| formula | system | method | remark | relative enthalpy at 298 K (vs. separated reactants) [kJ mol⁻¹] |
|---|---|---|---|---|
| the product complex of the gas-phase ligand exchange RhCl(PF3)2 + AlI3 → RhI(PF3)2 + AlClI2 | singlet | PBE0-D3(BJ)//ωB97X-D3(BJ) | not checked against measurements | -220.0 |
| product complex of the gas-phase ligand exchange NiCp2 + AlCl3 → NiCpCl + AlCpCl2 | triplet spin state | ωB97M-V//ωB97X-D3(BJ) | not checked against measurements | -64.9 |
| reactant complex of the gas-phase oxidative addition Rh(Me-amd)(CO) + NH3 → RhH(Me-amd)(NH2)(CO) | singlet; Me-amd: N,N'-dimethylacetamidinate | PBE0-D3(BJ)//ωB97X-D3(BJ) | not checked against measurements | -136.4 |
| the product complex of the gas-phase ligand exchange MoF6 + Zn(C2H5)2 → Mo(C2H5)F5 + Zn(C2H5)F | singlet | PBE0-D3(BJ)//ωB97X-D3(BJ) | not checked against measurements | -100.9 |
| association complex formed by RuF5 and AlCl3 in the gas phase before they exchange ligands to yield RuClF4 and AlCl2F | quartet electronic state | r²SCAN-D4//ωB97X-D3(BJ) | not checked against measurements; spin-contaminated | -80.2 |
| complex between the products MoHCl4 and SiCl(OSiH3)3 of the gas-phase reaction of MoCl5 with SiH(OSiH3)3 | doublet; second reactant: a molecular model of a hydride; surface modeled: silica | PW6B95-D3(BJ)//ωB97X-D3(BJ) | not checked against measurements | -80.9 |
| intermediate of the gas-phase reaction Al(CH3CH(CH3)O)(CH3)2 + Si(NH2)(OSiH3)3 → Al(CH3)2(NH2) + Si(OSiH3)3(OCH(CH3)2) | singlet, with both the old and the new bonds; second reactant: a molecular model of an amino group on oxide; surface modeled: silicon oxynitride | PBE0-D3(BJ)//ωB97X-D3(BJ) | not checked against measurements | -112.3 |
| product complex of the gas-phase reaction Zr(N(CH3)2)4 + HOSiH2OSiH2OH → Zr(OSiH2OSiH2OH)(N(CH3)2)3 + HN(CH3)2 | singlet; path: proton relay through the neighboring OH; second reactant: a molecular model of a pair of neighbouring silanols; surface modeled: silica | ωB97M-V//ωB97X-D3(BJ) | not checked against measurements | -193.9 |
| reactant complex of the gas-phase abstraction Pt(MeCp)(CH3)3 + CH3 → Pt(MeCp)(CH2)(CH3)2 + CH4 | S = 1/2 | r²SCAN-D4//ωB97X-D3(BJ) | not checked against measurements | -2.4 |
| intermediate of the gas-phase reaction HN(CH3)2 + Si(OH)3(Si(OH)3) → SiH(OH)3 + Si(OH)3(N(CH3)2) | singlet, whose only reacting bonds are the old H-N and the new Si-N; second reactant: a molecular model of an oxygen vacancy, which is an Si-Si bond; surface modeled: silica | ωB97M-V//ωB97X-D3(BJ) | not checked against measurements | 19.1 |
| association complex formed by SiCl(CH3)3 and AlH3 in the gas phase before they exchange ligands to yield SiHCl(CH3)2 and AlH2(CH3) | multiplicity: singlet | ωB97M-V//ωB97X-D3(BJ) | not checked against measurements | -45.9 |
| reactant complex of the gas-phase ligand exchange Al(CH3CH(CH3)O)(CH3)2 + Zn(C2H5)2 → Al(CH3CH(CH3)O)(C2H5)(CH3) + Zn(C2H5)(CH3) | multiplicity: singlet | PBE0-D3(BJ)//ωB97X-D3(BJ) | not checked against measurements | -88.4 |
| gas-phase complex formed between RhCl(CO)2 and CH3CH(CH3)OH before protolysis releases HCl and leaves Rh(CH3CH(CH3)O)(CO)2 | multiplicity: singlet | r²SCAN-D4//ωB97X-D3(BJ) | not checked against measurements | -127.2 |
| reactant complex of the gas-phase abstraction Ir(EtCp)(chd) + CH3 → Ir(cyclo[C(CH2CH2)CHCHCHCH])(chd) + CH4 | doublet; chd: 1,3-cyclohexadiene | r²SCAN-D4//ωB97X-D3(BJ) | not checked against measurements | -3.9 |
| reactant complex (RC) of the protolysis Al(CH3)2Cl(g) + HCOOH(g) → Al(HCOO)(CH3)2(g) + HCl(g) | multiplicity: singlet | PW6B95-D3(BJ)//ωB97X-D3(BJ) | not checked against measurements | -109.6 |
| reactant complex of the gas-phase reaction HfCpCl3 + Si(NH2)(OSiH3)3 → Hf(NH2)Cl3 + Si(OSiH3)3(cyclo[CHCHCHCHCH]) | singlet; second reactant: a molecular model of an amino group on oxide; surface modeled: silicon oxynitride | ωB97M-V//ωB97X-D3(BJ) | not checked against measurements | -62.4 |
| the product complex of the gas-phase ligand exchange NbI5 + AlH3 → NbHI4 + AlH2I | singlet | r²SCAN-D4//ωB97X-D3(BJ) | not checked against measurements | -173.9 |
| an intermediate of the gas-phase ligand exchange MoO2Br2 + Al(N(CH3)2)3 → MoO2(N(CH3)2)Br + Al(N(CH3)2)2Br | singlet, with both the old and the new bonds | PW6B95-D3(BJ)//ωB97X-D3(BJ) | not checked against measurements | -127.2 |
| the reactant complex of the gas-phase oxidative addition Ru(dmbd)(CO)2 + Si2H6 → Ru(SiH3)2(dmbd)(CO)2 | singlet; dmbd: 2,3-dimethylbutadiene | r²SCAN-D4//ωB97X-D3(BJ) | not checked against measurements | -109.0 |
| the reactant complex of the gas-phase oxidative addition RhCl(PF3) + CH3CH2I → Rh(C2H5)ClI(PF3) | triplet | ωB97M-V//ωB97X-D3(BJ) | not checked against measurements | -74.1 |
| the reactant complex of the gas-phase protolysis Al(CH3CH(CH3)O)(CH3)2 + N2H4 → Al(NH2NH)(CH3)2 + CH3CH(CH3)OH | singlet | r²SCAN-D4//ωB97X-D3(BJ) | not checked against measurements | -112.5 |
| the reactant complex of the gas-phase reaction Si(CH3)3(OCH3) + HOSiH2OSiH2OH → Si(CH3)3(OSiH2OSiH2OH) + CH3OH | singlet; second reactant: a molecular model of a pair of neighbouring silanols; surface modeled: silica | PW6B95-D3(BJ)//ωB97X-D3(BJ) | not checked against measurements | -44.9 |
| the reactant complex of the gas-phase insertion MoOCl4 + SiF2 → MoO(SiClF2)Cl3 | singlet | ωB97M-V//ωB97X-D3(BJ) | not checked against measurements | -32.0 |
| an intermediate of the gas-phase addition VOCl3 + BH3 → VH(BH2O)Cl3 | singlet, with both the old and the new bonds | r²SCAN-D4//ωB97X-D3(BJ) | not checked against measurements | -52.7 |